DFT results

Compound	System	Theory	Remark	Result
benzotriazole adsorbed on Mo(110), with half a layer of O in threefold hollows (2×1)	non-dissociative adsorption, θ = 0.89 nm⁻²	rev-vdW-DF2	-	shortest N-Mo bond length between adsorbate and surface 2.11 angstrom
HfCp(NMe2)3 adsorbed on bare β-Mo2N(001)	non-dissociative adsorption, θ = 0.69 nm⁻²	r²SCAN+rVV10	the surface is metastable, as it has a lower form	shortest N-Mo bond length between adsorbate and surface 2.25 angstrom; maximum adsorption-induced Hf–N bond length change 0.219 angstrom; maximum adsorption-induced Hf–C bond length change 0.110 angstrom; maximum adsorption-induced C–N bond length change 0.031 angstrom